Calculated properties

Si2H6 adsorbed on Co/Si-terminated CoSi(100) precovered with 1.9 (EtCp) per nm², 1.56 nm² cell by rev-vdW-DF2 (remark: it may split as it lands) => Bader charge on the adsorbate (net) -0.15 e, ΔΦ (after minus before adsorption) 0.22 eV, highest-frequency harmonic mode of the adsorbate 2083 1/cm
β-Si3N4 in P63/m, Pd on Si's site, charge +1, spin 1/2, about Cs symmetry, nucleus: N with 2 Si at 1.75 Å and 1 Pd at 1.83 Å, 1.83 Å from the atom with the most spin by DFT-HSE06 => ¹⁴N isotropic hyperfine coupling constant 9.89 MHz, axial part b of the ¹⁴N hyperfine interaction (A∥ = a_iso + 2b) 11.8 MHz, ¹⁴N NQCC -1.70 MHz, nuclear quadrupole coupling asymmetry η 0.87, net spin within the atom's Voronoi cell 0.032 electrons, PAW-sphere s spin population of the atom 0.003 electrons
gaseous phenol, C atom (bonded to H and 2 C; the 3rd highest in binding energy of 3 such), isolated molecule by all-electron r2SCAN ΔSCF on r2SCAN+rVV10 geometries => C 1s binding energy shift relative to C bonded to 4 H in gas-phase CH4 -0.82 eV
initially bare α-Al2O3(1-102), after replacing 6.6 O per nm² by 2 Br each, reaction O(surface) + Br2(g) → 2 Br(surface) + 1/2 O2(g), 1.22 nm² cell by RPBE//r2SCAN+rVV10 (remark: not checked against measurements; a rebuilt layer, which a real surface needn't reach) => ΔEr averaged over coverage from 0 to this value 1.10 eV
InGaZnO4 in a low-density amorphous state at 5.24 g/cm³, O atom (neighbours Ga at 1.80 Å (which has 4 O), In at 2.06 Å (5 O), Zn at 2.19 Å (5 O)), defect-free, quenched sample 5, 1 eV broadening, energy scale calibrated to ZnO's measured peak by LAK with a full core hole on r2SCAN geometries (remark: not checked against measurements; a learned potential made the glass) => O K-edge XAS peak cross-section (1st of 3 peaks) 1.00 Mb, oxygen K-edge photoabsorption cross section at peak 2 of 3 0.73 Mb, σ_abs at the 3rd of 3 O K-edge peaks 0.49 Mb
Ru at the coincidence interface of Ir(111) with TiN(001), substituting for Ir 3.4 Å from the interface plane, one solute atom per 1.02 nm², matched at 16:11 surface cells, rotated by 4.3°, TiN strained by 3.6% and 0.3% by DFT-r2SCAN (remark: not checked against measurements; an idealized interface, with no sites tried inside the TiN) => solute binding energy relative to a substitutional site in bulk Ir, negative if bound 0.02 eV
La-doped HfO2/SiO2 gate stack on Si(001), mean line of the regular Hf atoms inside the amorphous HfO2 in a stack by r2SCAN ΔSCF on HSE06 geometries (remark: one small model of the interface) => difference of the Hf 4f binding energy from that of gaseous HfF4 (the solid's counted from the valence band maximum of Si, and the gas's from the vacuum level) -8.71 eV
Pt-for-Ta substitution in amorphous Ta50C25N25, mean over sites by DFT-r2SCAN (remark: not checked against measurements; a learned potential made the glass; some hops end in hardly any well; sites were chosen for an easy hop of the host's atom) => jump barrier into an adjacent tantalum vacancy 0.58 eV
the aqueous cleavage of the Al-Sb bond of AlCl2(H2O)-SbH2 (a cluster model of AlSb) by H3PO4, 3 further explicit waters, etchant at 1 mol/L, a path on which the metal first binds the new group by PBE0-D3(BJ)/SMD//B3LYP-D4 (remark: this method missed its lab check; the change with temperature is unreliable; the metal has fewer neighbors than in many solids, so may react far more easily than its film; the metal may hold too few waters; ωB97M-V's barriers on metals are below measured ones) => log₁₀(k_TST/s⁻¹) per bond (80 °C, [etchant] = 1 M) 6.0, log₁₀(k_TST/s⁻¹) per bond (160 °C, [etchant] = 1 M) 6.9
TS2 for cleavage of the Si–Ge bond of the SiGe model cluster Si(OH)F2-GeH3 by HF in water, 3 further explicit waters, etchant at 1 mol/L, associative path; at this point: Si-Ge breaks and 2 H transfers by ωB97M-V/SMD//B3LYP-D4 => Si–Ge(leaving group) Wiberg bond index 0.18, partial charge on the central Si from IAO population analysis 2.06 e, IAO atomic charge on the departing Ge atom -0.34 e
aqueous-phase Zr–O bond breaking by the HF2⁻ anion in zirconium silicate modeled by the Zr(OH)3-OSi(OH)3 cluster, 3 further explicit waters, etchant at 1 mol/L, a path on which the metal first binds the new group by PBE0-D3(BJ)/SMD//B3LYP-D4 (remark: this method missed its lab check; includes the metal's uptake of water; the metal may hold too few waters; forms with a further bridge, which can be much lower, were left out) => first transition-state free energy referenced to the reactants at infinite separation (zirconium–fluorine bond formation, 25 °C) -6.8 kJ/mol, ΔG‡(TS2) with respect to the separated reactants for Zr–F bond formation at 25 °C -33.8 kJ/mol
amorphous In-Ga-Zn-O (In:Ga:Zn = 2:1:3), O atom (neighbours Ga at 1.84 Å (which has 4 O), Zn at 2.13 Å (4 O), In at 2.24 Å (5 O), In at 2.57 Å (6 O); 2.79 Å from the defect) at an O vacancy holding one H (charge +1; as H on metal; the missing O was bonded to 1 Ga and 3 Zn; nearest metals Zn at 1.8 Å, Zn at 2.0 Å, Zn at 2.3 Å, Ga at 2.9 Å and Zn at 3.4 Å) by DFT-r2SCAN (remark: such values missed their lab check; a learned potential made the glass) => ¹⁷O quadrupole coupling constant (C_Q) 4.70 MHz, asymmetry parameter of the nuclear quadrupole interaction 0.70
amorphous In-Ga-Zn-O (In:Ga:Zn = 5:1:6), In atom (neighbours O at 2.13, 2.14, 2.16, 2.19, 2.31 and 2.35 Å; nearest metal Zn at 3.00 Å; 5.01 Å from the defect) at an O vacancy holding one H (charge 0; as H on metal; the missing O was bonded to 2 In and 2 Zn; nearest metals In at 1.7 Å, In at 2.1 Å, Zn at 2.5 Å, Zn at 2.7 Å and Zn at 2.9 Å) by LAK on r2SCAN geometries (remark: not checked against measurements; a learned potential made the glass; it may ionize in a larger cell; the isotropic part lacks core polarization; this form is never the stable one in HSE06) => Fermi contact term for ¹¹⁵In 34.7 MHz, ¹¹⁵In A-tensor principal value (smallest by absolute value) 33.1 MHz, ¹¹⁵In hyperfine interaction along the principal axis of second-strongest coupling 33.2 MHz, A_max(¹¹⁵In) (hyperfine principal value of largest magnitude) 37.7 MHz
nitrogen vacancy with an added oxygen atom near the interface of Al2O3 deposited on Al0.25Ga0.75N(0001), 1.5 Å into the Al0.25Ga0.75N from interface 1, the Ga face, (0001), of Al0.25Ga0.75N against Al2O3 by DFT-HSE06 (remark: one site in one model; one charge is only metastable; this method missed its lab check) => thermodynamic charge transition level ε(+1/0) referenced to the Al0.25Ga0.75N valence band maximum 4.12 eV, thermodynamic charge transition level ε(+1/-1) referenced to the Al0.25Ga0.75N valence band maximum 3.83 eV
interstitial H in amorphous In-Y oxide (In:Y = 5:1) by HSE06 (relaxed in HSE06) (remark: a learned potential made the glass; probably too shallow; leaves out levels buried in the valence band) => σ_sites of the occupied KS H level, charge -1 0.15 eV
hydroxylated (101) face of α-cristobalite SiO2 with 4.9 OH nm⁻² present as single silanols, band of the Si-O stretch of OH bonded to Si (3 modes per cell) at the reacting site after the step O-HfCl3* + N2H4 → O-HfCl2(NHNH2)* + HCl (earlier: HfCl4 binds at O-H and loses Cl as HCl), 1.6 nm² cell by rev-vdW-DF2 (remark: such values missed their lab check in r2SCAN+rVV10; the product may have lower forms) => intensity-weighted band center in the harmonic approximation 931 1/cm